DFT results

HfN/HfO₂ (3 nm)/SiO₂ (0.5 nm) with 2 C and 1 N in the oxygen plane by VASP (PBE) → gate threshold voltage 0.134 V, log₁₀(J_gate) -7.33 A/cm², effective work function 4.35 eV
TiC on 1.8 nm HfO2 and 0.4 nm SiO2, cap plane with 1 Al, oxygen plane with 2 N, contact plane with 4 Hf by VASP (PBE) → gate threshold voltage -0.389 V, channel sheet carrier density 24.1 10¹²/cm², effective work function 3.80 eV
WC-gated stack of 2.8-nm-thick HfO₂ on 0.4-nm-thick SiO₂ whose oxygen layer contains 1 N and whose contact plane contains 2 Pt and 1 Re by our DFT code (LDA) → gate threshold voltage 0.414 V, log₁₀(J_gate) -7.36 A/cm², channel sheet carrier density 4.52 10¹²/cm², effective work function 4.62 eV, interface separation work (W_sep) 4.87 J m-2
ZrN/HfO₂ (1.8 nm)/SiO₂ (0.5 nm) stack with 1 Y in the cap plane, 3 vacancies in the oxygen plane and 4 vacancies in the contact plane by drift-diffusion with the PBEsol/HSE06 barrier → gate threshold voltage 0.253 V, channel sheet carrier density 8.24 10¹²/cm²
TiN on 2.4 nm HfO2 and 0.7 nm SiO2, cap plane with 1 Al and 2 Zr, oxygen plane with 3 vacant, contact plane with 4 vacant, second plane with 3 O by our DFT code (PBE) → gate threshold voltage -0.327 V, log₁₀(J_gate) -3.52 A/cm², channel sheet carrier density 15.2 10¹²/cm², effective work function 3.89 eV, interface separation work (W_sep) 6.47 J m-2
VN/HfO₂ (1.8 nm)/SiO₂ (0.7 nm) stack with 1 Al in the cap plane, 3 vacancies in the oxygen plane and 4 vacancies in the contact plane by our DFT code (LDA) → gate threshold voltage 0.275 V, log₁₀(J_gate) -3.78 A/cm², effective work function 4.48 eV, interface separation work (W_sep) 9.23 J m-2
MoC/HfO₂ (2.9 nm)/SiO₂ (0.4 nm) with 1 Al in the cap plane and 2 Ir in the contact plane by our DFT code (PBE) → gate threshold voltage 0.152 V, log₁₀(J_gate) -6.41 A/cm², channel sheet carrier density 9.08 10¹²/cm², effective work function 4.36 eV, interface separation work (W_sep) 2.98 J m-2
TaC on 2.1 nm HfO2 and 0.5 nm SiO2, oxygen plane with 3 N by our DFT code (LDA) → gate threshold voltage 0.166 V, log₁₀(J_gate) -3.45 A/cm², channel sheet carrier density 9.40 10¹²/cm², effective work function 4.36 eV, interface separation work (W_sep) 7.53 J m-2
NbC gate on 2.8 nm HfO₂ with a 0.6 nm SiO₂ interfacial layer and 2 N in the oxygen plane by our DFT code (LDA) → gate threshold voltage 0.203 V, log₁₀(J_gate) -7.37 A/cm², effective work function 4.42 eV, interface separation work (W_sep) 6.07 J m-2
NbN on 1.4 nm HfO2 and 0.8 nm SiO2, oxygen plane with 1 C and 2 N, contact plane with 2 Hf and 2 Y, second plane with 4 C by our DFT code (r2SCAN) → gate threshold voltage -0.283 V, effective work function 3.92 eV